Simulation summary

compound & system & theory & remark & activation barrier from reactants adsorbed at infinite separation [eV] \\
\hline
elementary step C$_{6}$H$_{6}$* + O* → cyclo-CCHCHCHCHCH* + OH* over Ru(10$\bar{1}$1) & - & RPBE//rev-vdW-DF2 & - & 1.59 \\
protonation of adsorbed acac by HCOOH* to form Hacac* and HCOO* on Mo(110) & Hacac: acetylacetone (enol), acac: acetylacetonate & rev-vdW-DF2 & this method missed its lab check & 0.46 \\